DFT results

We ran r²SCAN on Mg₃ZnCd₆S₂Te₈ [P1] and found that its cell volume per atom is 31.7 Å³ per atom. When a gold-on-cobalt substitution in cobalt distannide [I4/mcm] (1 of 8 replaced) is calculated with r²SCAN, the lattice parameter a is 6.377 Å, the unit-cell edge length c is 5.495 Å, the ⟨dNN⟩ (dopant site, 10-fold coordination) is 2.843 Å and the relative change in volume per atom is 3.377 %. We ran PET-OMat-S (machine-learned potential) on Cs3BAs2 [C2/c] and found that its ΔEf is -0.37 eV/atom. When a neutral In vacancy in InNiGe [F-43m] (24-atom cell, from the pure elements) is calculated with GGA-PBEsol (remark: doubtful), the formation energy E_f is 1.88 eV. We ran r2SCAN+SOC on a selenium-on-tellurium substitution (site 1 of 2) in Sc₅BiTe₄ [C2/m] (1 of 12 replaced) (remark: doubtful: it includes the strain energy of another functional's geometry) and found that its ΔE_sub is -1.15 eV. When W₄MoS₆Te₄ [Cm] is calculated with HSE06+D3(BJ), the calculated minimum vertical band gap is 1.712 eV and the directionally averaged hole effective mass (harmonic mean) is 0.922 mₑ. We ran rev-vdW-DF2 on a niobium-on-hafnium substitution (next to 2 S, 2 Se and 2 Te) in Hf₂S₂SeTe [Pm] (1 of 8 replaced) (remark: doubtful) and found that its total spin magnetic moment of the cell is 0.078 μ_B and its largest local spin magnetic moment μ_spin is 0.028 μ_B. When Cu₂Al₃ [P-3m1] is calculated with v2-sregTM, the average DOS within approximately ±0.4 eV of the Fermi level is 0.254 states/eV per atom.